Crystal & Symmetry & Functional & Remark & Mixing energy relative to Sc2Si2O7 and Sc2Ge2O7 in the C2/m structure [meV/atom] \\
\hline
Sc2SiGeO7 & No. 8 & HSE03 & doubtful: it includes the strain energy of another functional's geometry & 4.828 \\